Simulation summary

amorphous In-Ga-Zn-O (In:Ga:Zn = 1:4:1), O atom (neighbours Ga at 1.84 Å (which has 4 O), Ga at 1.95 Å (5 O), Ga at 2.06 Å (5 O); 3.13 Å from the defect) at an O vacancy (charge 0; the missing O was bonded to 1 In, 1 Ga and 1 Zn; nearest metals Ga at 1.5 Å, In at 1.6 Å, Zn at 2.2 Å, Ga at 3.3 Å and Ga at 3.6 Å)
functional: r2SCAN with a full core hole
remark: such values missed their lab check; a learned potential made the glass
chemical shift of the O K absorption edge onset vs. the same atom with the defect absent: 0.12 eV
centre-of-gravity shift of the O K-edge absorption spectrum with respect to the same atom in the defect-free cell: 0.10 eV

amorphous In-Ga-Zn-O (In:Ga:Zn = 2:3:1), O atom (neighbours Ga at 1.82 Å (which has 4 O), Ga at 1.93 Å (5 O), In at 2.19 Å (5 O), Zn at 2.31 Å (5 O); 2.58 Å from the defect) at an O vacancy (charge +2; the missing O was bonded to 2 In, 1 Ga and 1 Zn; nearest metals In at 2.3 Å, Zn at 2.3 Å, In at 2.9 Å, Ga at 2.9 Å and Ga at 3.4 Å)
functional: r2SCAN with half a core hole
remark: such values missed their lab check; a learned potential made the glass
chemical shift of the O K absorption edge onset vs. the same atom with the defect absent: 0.00 eV
centre-of-gravity shift of the O K-edge absorption spectrum with respect to the same atom in the defect-free cell: 0.11 eV